At the r2SCAN level, Al₅Mn₃ReSi₃ [P4mm, No. 99] shows a formation energy of -0.30 eV atom⁻¹.